DFT results

When AuRhY2 in P4/mmm, tetragonal is calculated with DFT-r2SCAN, the D(E_F) is 0.55 per eV per atom.
When ZnAuPdLa in R3m, rhombohedral is calculated with DFT-r2SCAN, the D(E_F) is 0.48 per eV per atom.
We ran DFT-r2SCAN on Sn2AlAg8 in P-1, triclinic and found that its D(E_F) is 0.26 per eV per atom.
When GaAu4Mg5 in P4/mmm, tetragonal is calculated with DFT-r2SCAN, the D(E_F) is 0.29 per eV per atom.
We ran DFT-r2SCAN on Pd3NiZr3As4 in Pm, monoclinic and found that its D(E_F) is 0.11 per eV per atom.
When Ca6In5Ga in Cmmm is calculated with DFT-r2SCAN, the D(E_F) is 0.42 per eV per atom.
We ran DFT-r2SCAN on Cu4Hf3 in I4/mmm, tetragonal and found that its D(E_F) is 0.37 per eV per atom.
When SnRh2Ca5 in I4/mcm, tetragonal is calculated with DFT-r2SCAN, the D(E_F) is 0.34 per eV per atom.
When BiPd3Ca in Imma, orthorhombic is calculated with DFT-r2SCAN, the D(E_F) is 0.33 per eV per atom.
We ran DFT-r2SCAN on In3PtCa in I4mm, tetragonal and found that its D(E_F) is 0.47 per eV per atom.
When AcPa9O20 in P-1 is calculated with DFT-r2SCAN, the D(E_F) is 0.18 per eV per atom.
When Rh2NiMg in I-4m2, tetragonal is calculated with DFT-r2SCAN, the D(E_F) is 0.91 per eV per atom.